Simulation summary

compound & space group & system & theory & remark & result \\
\hline
AlTiO3 & Pnma, orthorhombic & - & MACE-MPA-0 (machine-learned potential) & - & polycrystalline shear modulus in the Voigt-Reuss-Hill approximation 99.08 GPa; Young's modulus (Voigt–Reuss–Hill average) 257.7 GPa; ν (Hill average) 0.300; isotropic aggregate VP 8.820 km s⁻¹; isotropic aggregate VS 4.710 km s⁻¹; Debye temperature from elastic wave velocities 749.3 K \\
PbHf2C & P63/mmc, hexagonal & - & r2SCAN & - & density of electronic states g(E) within roughly 0.2 eV on either side of the Fermi level 0.359 states/eV per atom \\
Pd3PtNi6 & Pm & Pm order with 54% unlike pairs & HSE06 & - & theoretical bandgap 0.00 eV \\
TaVS4 & P2/c, monoclinic & - & HSE06 & doubtful: a missing or small moment may come from starting with too little spin, or none & theoretical bandgap 0.00 eV \\
ZnHg4Se2Te3 & I-4m2 & - & PBEsol & - & volume per atom 31.0 Å^3/atom \\
La2SiO5 & C2/c, monoclinic & - & AM05 & - & harmonic average of the effective mass of holes over crystal directions 2.201 m0 \\
C9H5N & P-1, triclinic & pressure: 1.5 GPa & HSE06+D3(BJ) & doubtful & harmonic average of the effective mass of holes over crystal directions 3.471 m0 \\
PtPdZr2Ge2 & Pmc21, orthorhombic & - & rev-vdW-DF2 & - & theoretical bandgap 0.00 eV \\
MoMnBa2O6 & P4/mmm, tetragonal & - & HSE06 & - & theoretical bandgap 0.00 eV \\
ordered CsAuSe0.5S2.5 & C2, monoclinic & - & PBEsol & - & volume per atom 28.0 Å^3/atom \\
Ti2Co3Ag2 & R3m & - & PBEsol & - & density of electronic states g(E) within roughly 0.2 eV on either side of the Fermi level 1.166 states/eV per atom; DOS spin polarization near EF -25.21 %; largest single-site spin moment (m_max) 1.808 μ_B \\
CdZn4Se3Te2 & Cm & - & Stillinger-Weber (force field) & - & volume per atom 25.9 Å^3/atom \\